DFT results

formula, space group, system, method, lattice strain perpendicular to the (0001) planes [%]
trigonal CdBe7S5Se3, No. 156, +1.5% (0001) biaxial strain, r²SCAN, -0.582
MgLu2GeO6, R3, +1.2% biaxial strain in the (0001) plane, r²SCAN, -1.003
rhombohedral CuInAl3GaO8, No. 160, -1% (0001) biaxial strain, HSE06, 0.711
rhombohedral CaSnO3, No. 148, -2% (0001) biaxial strain, r²SCAN, 1.826
trigonal B4N3As, No. 156, +2.4% (0001) biaxial strain, r²SCAN, -0.925
rhombohedral ordered Sn0.5Ge0.5Se0.5Te0.5, No. 160, -3% (0001) biaxial strain, r²SCAN, 5.444
hexagonal Sr2NiCuSb2, No. 187, -1.2% (0001) biaxial strain, r²SCAN, 0.830
trigonal CsRb2At3, No. 164, -0.5% (0001) biaxial strain, r²SCAN, 0.620
hexagonal ScInSe2, No. 194, +2% (0001) biaxial strain, HSE06, -1.121
trigonal Tl2ZrF6, No. 164, +1% (0001) biaxial strain, r²SCAN, -1.004
WMo3S6Te2, P3m1, +1.2% biaxial strain in the (0001) plane, r²SCAN+rVV10, -0.529
rhombohedral ordered MgSe0.5Te0.5, No. 166, -2.4% (0001) biaxial strain, r²SCAN, 1.332